compound & case & theory & remark & result \\
\hline
amorphous SiO2 on amorphous InGaZnO4 & O vacancy with 2 N in place of 2 O beside it (charge +5; spin moment 1 μB; 1.4 Å into the amorphous InGaZnO4 from the interface; nearest its centre are O at 1.6 Å, O at 2.1 Å and N at 2.1 Å) in a stack & PBEsol on HSE06 geometries & atoms' shifts narrowly missed their lab check; one small model of the interface; includes a wider rearrangement of the stack; an unsure alignment; atoms move off their sites; the defect has rebonded away from its first site & defect-induced initial-state O 1s core-level shift for one atom 5.0 Å from the defect center 0.42 eV \\
all-amorphous HfO2-on-Al2O3 stack & O vacancy (charge 0; 0.1 Å into the amorphous Al2O3 from the interface; nearest its centre are Al at 1.4 Å, Hf at 2.1 Å and Al at 2.1 Å) in a stack & PBEsol on HSE06 geometries & atoms' shifts narrowly missed their lab check; one small model of the interface; a lower structure may be missing & defect-induced initial-state O 1s core-level shift for one atom 3.1 Å from the defect center 0.08 eV; defect-induced initial-state Al 2p core-level shift for one atom 3.2 Å from the defect center -0.05 eV; defect-induced initial-state Al 2p core-level shift for one atom 3.3 Å from the defect center 0.08 eV; defect-induced initial-state O 1s core-level shift for one atom 3.5 Å from the defect center 0.00 eV \\
GeO2-covered Ge(001) & Ge dangling bond (backed by three Ge) (charge -1; 1.1 Å into the Ge from the interface; nearest its centre are Ge at 0.0 Å, Ge at 2.5 Å and Ge at 2.6 Å) in a stack & PBEsol on HSE06 geometries & atoms' shifts narrowly missed their lab check; one small model of the interface & defect-induced initial-state O 1s core-level shift for one atom 3.3 Å from the defect center -0.11 eV; defect-induced initial-state O 1s core-level shift for one atom 3.9 Å from the defect center -0.16 eV; initial-state ΔBE(Ge 2p) due to the defect (avg. of 2 atoms, 4.0 Å from defect center) -0.25 eV; change in Ge 2p binding energy on introducing the defect (initial-state model, single atom, lower in value of 2 kinds of site 4.1 Å from the defect centre) -0.23 eV; defect-induced ΔEB(Ge 2p) (initial state, one atom 4.1 Å from the defect center, higher of 2 distinct values there) -0.16 eV; defect-induced Ge 2p XPS binding energy shift in the initial-state approximation, averaged over the 2 atoms forming the lower-valued of 2 sets located 4.2 Å from the center of the defect -0.24 eV \\
all-amorphous HfO2-on-InGaZnO4 stack & O vacancy (charge +2; 0.9 Å into the amorphous InGaZnO4 from the interface; nearest its centre are O at 2.2 Å, O at 2.2 Å and O at 2.2 Å) in a stack & PBEsol on HSE06 geometries & atoms' shifts narrowly missed their lab check; one small model of the interface; includes a wider rearrangement of the stack & defect-induced initial-state O 1s core-level shift for one atom 2.6 Å from the defect center 0.46 eV; change in O 1s binding energy on introducing the defect (initial-state model, single atom, lower in value of 2 kinds of site 2.7 Å from the defect centre) -0.05 eV; defect-induced ΔEB(O 1s) (initial state, one atom 2.7 Å from the defect center, higher of 2 distinct values there) 0.71 eV; change in O 1s binding energy on introducing the defect (initial-state model, single atom, lower in value of 2 kinds of site 2.8 Å from the defect centre) 0.42 eV; defect-induced ΔEB(O 1s) (initial state, one atom 2.8 Å from the defect center, higher of 2 distinct values there) 0.69 eV; defect-induced initial-state Hf 4f core-level shift for one atom 3.1 Å from the defect center 0.26 eV \\
nitrided SiO2 on 4H-SiC(11-20) & interstitial H (charge +1; 3.1 Å into the amorphous SiO2 from the interface; nearest its centre are H at 0.0 Å, O at 1.0 Å and Si at 2.3 Å) in a stack & PBEsol on HSE06 geometries & atoms' shifts narrowly missed their lab check; one small model of the interface & defect-induced initial-state O 1s core-level shift for one atom 1.0 Å from the defect center 3.79 eV; defect-induced initial-state Si 2p core-level shift for one atom 2.3 Å from the defect center 1.61 eV; defect-induced initial-state O 1s core-level shift for one atom 2.4 Å from the defect center 1.03 eV; defect-induced initial-state Si 2p core-level shift for one atom 2.4 Å from the defect center 1.68 eV; defect-induced initial-state O 1s core-level shift for one atom 2.7 Å from the defect center 0.91 eV; defect-induced initial-state O 1s core-level shift for one atom 2.8 Å from the defect center 1.08 eV \\
monoclinic HfO2(010) with molybdenum(110) top and bottom electrodes & N on O's site (1.4 Å outside the electrode's outer plane; nearest its centre are N at 0.0 Å, Mo at 2.1 Å and Mo at 2.1 Å) in a stack & PBEsol on r²SCAN geometries & atoms' shifts narrowly missed their lab check; one small model of the interface & defect-induced ΔEB(O 1s) (initial state, one atom 2.7 Å from the defect center, higher of 2 distinct values there) 0.13 eV; defect-induced initial-state O 1s core-level shift for one atom 2.9 Å from the defect center 0.11 eV; defect-induced initial-state O 1s core-level shift for one atom 3.0 Å from the defect center -0.06 eV; defect-induced initial-state O 1s core-level shift for one atom 3.5 Å from the defect center -0.05 eV; initial-state ΔBE(Mo 3d) due to the defect (avg. of 2 atoms, 3.6 Å from defect center) -0.02 eV; defect-induced initial-state Mo 3d core-level shift for one atom 3.7 Å from the defect center -0.01 eV \\
layer of (100)-oriented o-Hf0.5Zr0.5O2 with an amorphous SiO2 underlayer & O vacancy (charge +2; 5.8 Å into the amorphous SiO2 from the interface; nearest its centre are O at 1.8 Å, Si at 1.9 Å and Si at 2.0 Å) in a stack & PBEsol on HSE06 geometries & atoms' shifts narrowly missed their lab check; one small model of the interface; the alloy is an ordered stand-in & initial-state O 1s BE shift due to the defect for the atom with the 2nd highest of 3 distinct values 2.7 Å from its center 2.61 eV; defect-induced O 1s core-level binding energy shift (initial-state approximation, single atom at 2.7 Å from the defect centre, highest-valued of 3 groups there) 2.72 eV; defect-induced initial-state Si 2p core-level shift for one atom 2.9 Å from the defect center 1.62 eV; defect-induced initial-state O 1s core-level shift for one atom 2.9 Å from the defect center 1.32 eV; defect-induced initial-state O 1s core-level shift for one atom 3.6 Å from the defect center 1.08 eV; defect-induced initial-state Si 2p core-level shift for one atom 3.7 Å from the defect center 1.62 eV \\